DFT results

| Compound | Symmetry | Case | Functional | Remark | Result |
|---|---|---|---|---|---|
| gas-phase ion-pair formation e⁻ + Ta(OMe)2 → Ta(OMe)⁺ + OCH3⁻ + e⁻ | - | - | ωB97M-V//ωB97X-D3(BJ) | not checked against measurements; a ground state's spin is unsure | thermochemical threshold energy at 0 K 10.61 eV |
| rhombohedral Rh₃Pb₂S₂ | No. 166 | DFT-r2SCAN optimised crystal structure | DFT-r2SCAN | - | product ρλ of resistivity and mean free path (constant mean free path, along a) 21.3 ×10⁻¹⁶ Ω m²; product ρλ of resistivity and mean free path (constant mean free path, along c) 24.7 ×10⁻¹⁶ Ω m²; product ρλ of resistivity and mean free path (constant mean free path, from the conductivity's mean over directions) 22.3 ×10⁻¹⁶ Ω m² |
| Ga dangling bond (backed by three N) with Si in place of the Ga near the interface of Al2O3 on Al0.25Ga0.75N(0001) | - | 0.8 Å deep in Al₀.₂₅Ga₀.₇₅N, interface 1, Ga-face (0001) Al₀.₂₅Ga₀.₇₅N/Al₂O₃ | HISS | one site in one model; the defect moves or rebonds away from this site; its depth differs with its charge; a hybrid's energy for a metal is a doubtful reference; not checked against measurements | passivation reaction energy (negative if exothermic) exchanging atoms with Si and α-Ga (Fermi level at mid-gap of Al0.25Ga0.75N) -0.33 eV |
| amorphous InGaZnO_x (In/Ga/Zn molar ratio 1/2/1) | - | O atom (bonded to 2 In, 1 Ga and 1 Zn at 1.89 to 2.32 Å), non-defective cell, melt-quench realization 4 | HSE06 on r²SCAN geometries | such values missed their lab check; a learned potential made the glass | quadrupole coupling C_Q of ¹⁷O -3.98 MHz |
| amorphous HfO₂ surface bearing 6.7 OH groups per nm² | - | reaction O-H* + HfCp2Me2 → O-Hf(C5H5)2Me* + CH4 (HfCp2Me2 = bis(cyclopentadienyl)dimethylhafnium), supercell area 1.19 nm², p_gas = 10 Pa | transition-state theory on HSE06-D3(BJ)//r²SCAN+rVV10 | not checked against measurements; one patch of a glass that a learned potential made | Arrhenius activation energy of desorption of the gaseous product (250 °C) 0.25 eV; log10 of the rate constant of desorption of the gaseous product in s⁻¹ (250 °C) 10.5 |
| alpha-aluminum(III) oxide | No. 167 | C replacing Al, charge +3, spin 1, about C1 symmetry, nucleus: O with 3 Al at 1.88 to 2.00 Å, with the most spin, mean of 2 alike | r²SCAN on HSE06 geometries | in a test radical the isotropic part was over 25% off the all-electron value | isotropic ¹⁷O hyperfine coupling a -43.3 MHz; axial ¹⁷O hyperfine coupling b (A∥ = a + 2b) -51.8 MHz |
| wurtzite MgO with 2 Be for Mg in 16 formula units | - | cell relaxed to zero stress, most favorable configuration found, in space group Pm | HSE06 on r²SCAN+rVV10 geometries | not checked against measurements; the wurtzite cell's phonons weren't tested | theoretical band gap 5.2 eV |
| rhombohedral Pd₇P₃ | No. 148 | DFT-r2SCAN optimised crystal structure | DFT-PBEsol | - | mean Fermi velocity 3.85 ×10⁵ m/s |
| hydroxylated (1̄11) surface of monoclinic ZrO₂, with 4.5 bridging OH groups per nm² | - | reaction O-H* + Mo(NtBu)2(NMe2)2 → O-Mo(NtBu)2(NMe2)* + HNMe2 (Mo(NtBu)2(NMe2)2 = bis(tert-butylimido)bis(dimethylamido)molybdenum), cell footprint 1.33 nm² | r²SCAN+rVV10 | this method missed its lab check on barriers; a lower path may exist | transition-state energy (relative to the separated reactants) -1.58 eV |
| osbornite (titanium(III) nitride) | - | H replacing N | DFT-PBEsol | not checked against measurements | change in formation energy at a hydrostatic volume change of -1.5% -14 meV; change in formation energy at a hydrostatic volume change of +1.5% 6 meV; change in formation energy at -2% biaxial strain in the (001) plane -57 meV; change in formation energy at +2% biaxial strain in the (001) plane -10 meV; change in formation energy at -1% strain under uniaxial stress along [100] -7 meV; change in formation energy at +1% strain under uniaxial stress along [100] 2 meV |
| the aqueous cleavage of the Si-O bond of Si(OSiH3)F2-OSiH3 (a cluster model of SiO2) by acetic acid | - | 3 further explicit waters, etchant at 1 mol/L, associative path | ωB97M-V/SMD//B3LYP-D4 | this method missed its lab check; in ωB97M-V/SMD it lies below a neighboring minimum, so is no barrier from that side | Gibbs energy of the first transition state relative to the separated reactants (Si-O forms, 25 °C) 38.8 kJ/mol |
| gas-phase dissociative ionization e⁻ + Se(NMe2)(OH) → Se(OH) + NMe2⁺ + 2 e⁻ | - | - | B2GP-PLYP-D3(BJ)//ωB97X-D3(BJ) | not checked against measurements; a ground state's spin is unsure; the ion is taken intact, though it has a lower isomer | thermochemical threshold energy at 0 K 11.06 eV |
| V_Ir on the Ir/Si-terminated (010) surface of MnP-type IrSi | - | surface reconstruction not considered | PBEsol + transition-state theory with r²SCAN vibrations | the same calculation in r2SCAN missed its lab check on pure metals' adatoms; the perfect crystal would probably distort at 0 K; a lower path may exist; this ideal face wouldn't be stable in equilibrium; the crystal distorts easily, so it may depend on the cell; may not be converged with the cell's size | log10 of the surface mass-transport diffusivity δD in cm³/s at 100 °C (across [100], stoichiometric crystal) -54.1; log10 of the surface mass-transport diffusivity δD in cm³/s at 300 °C (across [100], stoichiometric crystal) -38.6; log10 of the surface mass-transport diffusivity δD in cm³/s at 400 °C (across [100], stoichiometric crystal) -34.3 |
| interstitial H in a non-crystalline In-Ga-Zn mixed oxide (In:Ga:Zn = 1:3:6 by moles of metal) | - | site mean | HSE06 (relaxed in HSE06) | a learned potential made the glass; not checked against measurements; in r2SCAN it would probably ionise first at some sites | lowest single-hop barrier (charge -1, H moves among the metals) 0.77 eV |
| Σ3 (112)[1-10] symmetric tilt grain boundary in fluorite CoSi2 | - | - | RPBE | not checked against measurements; may include another fault beside the boundary; a lower structure may exist | work of separation 2.79 J/m² |
| amorphous Ta₂O₅ surface bearing 4.7 OH groups per nm² | - | reaction O-H* + SiMe2(NMe2)2 → O-SiMe2(NMe2)* + HNMe2 (SiMe2(NMe2)2 = bis(dimethylamino)dimethylsilane), cell footprint 1.27 nm² | rev-vdW-DF2//r²SCAN+rVV10 | r2SCAN+rVV10 missed its lab check on barriers; a lower path may exist; one patch of a glass that a learned potential made; the saddle may be that of another motion; the slab has a lower form | activation barrier (from the adsorbed state) 0.35 eV; transition-state energy (relative to the separated reactants) -0.90 eV |
| TiIrGe | Pnma | r2SCAN structure, axes b < a < c | DFT-r2SCAN | - | mean Fermi velocity 2.38 ×10⁵ m/s |
| α-cristobalite SiO₂(101) surface with a single-silanol density of 4.9 nm⁻² | - | reaction OH* + MeSO3H → O3SMe* + H2O (surface group's replacement), cell cross-section 1.63 nm² parallel to the surface | transition-state theory on RPBE//r²SCAN+rVV10 | not checked against measurements | log10 of the rate of crossing the barrier in s⁻¹ (from the gas at 1 Torr, per free site, 100 °C) -12.3; log10 of the rate of crossing the barrier in s⁻¹ (from the gas at 1 Torr, per free site, 200 °C) -9.7; log10 of the rate of crossing the barrier in s⁻¹ (from the gas at 1 Torr, per free site, 300 °C) -8.0; log10 of the rate of crossing the barrier in s⁻¹ (from the gas at 1 Torr, per free site, 400 °C) -6.7; log10 of the rate constant of crossing the barrier in s⁻¹ (from the adsorbed state, 100 °C) -5.9; log10 of the rate constant of crossing the barrier in s⁻¹ (from the adsorbed state, 200 °C) -2.1 |
| plasma-free, thermal ALD of MnP-type RhSi on its own Si-terminated (011) face (indexed with b < a < c), dosing CpRh(η2-C2H4)2 before SiH₂I₂ | - | doses: 10 Pa for 2 s then 100 Pa for 10 s, with 5 s purges | a mean-field microkinetic model on optB88-vdW//rev-vdW-DF2 (worse than guessing on published processes) | this model missed its lab check; the model has no sink for the precursor's carbon, so any that stays limits growth; some by-products' volatility is assumed; no growth of RhSi, with solid SiC favoured; that may be false, as this functional puts deposition too far uphill; not yet steady | net Rh growth per cycle (100 °C) 0.00 atoms/nm²; net Si growth per cycle (100 °C) 0.00 atoms/nm² |
| tetragonal LaPd₂Sb₂ | No. 129 | DFT-r2SCAN optimised crystal structure | r²SCAN + Boltzmann transport with a constant relaxation time | this method missed its lab check on Hall coefficients for a constant mean free path | ordinary weak-field Hall coefficient at 295 K (negative if electron-like) (field along a) 6.65 ×10⁻¹⁰ m³/C; ordinary weak-field Hall coefficient at 295 K (negative if electron-like) (field along c) -1.99 ×10⁻¹⁰ m³/C; ordinary weak-field Hall coefficient at 295 K (negative if electron-like) (averaged over directions) 3.77 ×10⁻¹⁰ m³/C |
| polar orthorhombic (Pca21) Hf0.5Zr0.5O2 with Al on 6.25% of the cation sites, Si on 3.12% of the cation sites and compensating vacancies on 1.56% of the O sites | - | stress-free, one quasi-random Zr15Hf14Al2SiO63 cell | r²SCAN+rVV10 | the polar phase is strongly distorted | density 7.790 g/cm³; effective polar phonon frequency 270 cm-1 |
| the first transition state in the aqueous cleavage of the Si-N bond of Si(NHSiH3)2F-NHSiH3 (a cluster model of silicon nitride) by acid hydrolysis with H3O⁺ | - | 3 further explicit waters, etchant at 1 mol/L, associative path; at this point: Si-O forms | ωB97M-V/SMD//B3LYP-D4 | - | Si-N Wiberg bond order (bond to the leaving group) 0.83; intrinsic atomic orbital charge on the central Si 1.86 e; intrinsic atomic orbital charge on the leaving N -1.19 e; Si-O Wiberg bond order (forming bond) 0.08 |
| an α-In2Se3-type monolayer of In2Se3 | - | at +2% biaxial strain, uniform polarization reversal at fixed lattice, starting with the fourfold metal below and sixfold above, s is the path length over all atoms | r²SCAN+rVV10 | not checked against measurements | electrostatic potential step at s = 2.01 Å (vacuum above minus below) -0.58 V; electrostatic potential step at s = 2.3 Å (vacuum above minus below) -0.33 V; electrostatic potential step at s = 2.55 Å (vacuum above minus below) 0.00 V |
| the aqueous equilibrium [P(OH)4]⁺ ⇌ [PO(OH)3] + H⁺ | - | - | DLPNO-CCSD(T)/CBS//B3LYP-D4 plus ωB97M-V/SMD solvation with no outer waters and a literature proton hydration energy | the same calculation in ωB97M-V/SMD missed its lab check; the method's mean absolute error on like measurements is 4.4 log units | pKa at 25 °C -10.7 |
| amorphous InGaZnO_x (In/Ga/Zn molar ratio 1/3/2) | - | O atom (neighbours Ga at 1.84 Å (which has 4 O), Ga at 1.86 Å (4 O), Zn at 1.99 Å (4 O); 2.53 Å from the defect) at an O vacancy holding one H (charge -1; as H on metal; the missing O was bonded to 3 Ga and 1 Zn; nearest metals Ga at 2.0 Å, Ga at 2.2 Å, Ga at 2.4 Å, Zn at 2.4 Å and Ga at 3.0 Å) | LAK on r²SCAN geometries | such values missed their lab check; a learned potential made the glass; it may ionize in a larger cell; metals trap two of the electrons, and in HSE06 such forms are almost never as stable as charge +1; includes a lasting rearrangement of the glass | quadrupole coupling C_Q of ¹⁷O 5.07 MHz; field-gradient asymmetry η 0.40 |
| Pca2₁ ZrO₂ with 3.12% Mg on cation sites, compensated by vacancies on 1.56% of O sites | - | (111) film, +3% biaxial strain, Zr₃₁MgO₆₃ SQS cell, homogeneous polarization switching via Pbcm with O crossing the cation planes | r²SCAN+rVV10 | this method missed its lab check; the polar phase is strongly distorted; real films switch at far lower fields | intrinsic coercive field from the path's steepest slope (forward) 15.1 MV/cm; intrinsic coercive field from the path's steepest slope (backward) 14.9 MV/cm |
| bare Si(100), with buckled dimers (p(2×2)) | - | reacted TiI4 (split into I3Ti (on Si) and I (on Si)), coverage 0.85 per nm² | r²SCAN on r²SCAN+rVV10 geometries | other products may be lower | shift of the vacuum level by the adsorbate (relative to the adsorbate-free surface) -0.19 eV |
| O interstitial in amorphous InGaZnO₄ (cooling rate 3 K/ps) | - | site with a peroxide configuration at q = 0, O–Ga = 2.02 Å and O–In = 2.22 Å on one O, O–In = 2.16 and 2.24 Å on the other | DFT-r2SCAN | a learned potential made the glass; not checked against measurements, and a related check on crystals missed; a single hole may be bound too weakly; one site in one model | effective correlation energy U -0.20 eV |
| In-Zn-O in the amorphous phase (In:Zn at. ratio 1:1) | - | O atom (bonded to 2 In and 2 Zn; 2.78 Å from the defect) at an O vacancy (charge 0; the missing O was bonded to 2 In and 3 Zn; nearest metals Zn at 1.7 Å, In at 2.0 Å, Zn at 2.2 Å, Zn at 2.6 Å and In at 2.6 Å) | HSE06 on r²SCAN geometries | such values missed their lab check; a learned potential made the glass | quadrupole coupling C_Q of ¹⁷O -2.40 MHz |
| electron-impact cracking of RhBr₂ gas to RhBr⁺ + Br + 2e⁻ | - | - | B2GP-PLYP-D3(BJ)//ωB97X-D3(BJ) | not checked against measurements; includes a large, rough spin-orbit shift | thermochemical threshold energy at 0 K 11.16 eV |
| amorphous In₂O₃ (a-In₂O₃) | - | 12 non-hydroxyl O atoms (those within 4 Å of the defect) at interstitial H (charge +1; as a hydroxyl; nearest metals In at 2.6 Å, In at 2.6 Å, In at 2.7 Å, In at 3.1 Å and In at 3.3 Å) | DFT-r2SCAN | not checked against measurements; a learned potential made the glass; without the cell's charged background, about 0.2 eV higher per unit of positive charge | mean initial-state O 1s binding-energy shift (relative to the same atoms without the defect) -0.02 eV |
| an O vacancy in amorphous In-Ga oxide (In:Ga = 1:2) | - | 180-atom sample no. 6 | DD-PBE0 | a learned potential made the glass; not checked against measurements | transition level below conduction band (+2/0, between each charge's most stable site) 0.36 eV |